Simulation summary

non-crystalline HfO2 bearing 6.7 OH nm⁻², then with Cl in place of OH at 6.7 nm⁻², recoil ejection of HfCl from the surface, kick along the outward normal to the group HfCl as a whole, which has 2 Hf-O and 3 Hf-Cl bonds to the surface and whose Hf lies 2.37 Å below the highest atom, 1.19 nm² cell at 0 K, one trajectory after a recoil of 15.26 eV, the departing fragment being the kicked atoms with any ligands that hung on them, less any that have broken away by r²SCAN molecular dynamics (remark: a learned potential made the glass) → kinetic energy of the departing fragment along the normal (at 158.71 fs) 2.52 eV, kinetic energy of the departing fragment along the normal (at 197.01 fs) 1.48 eV, kinetic energy of the departing fragment along the normal (at 240.72 fs) 1.03 eV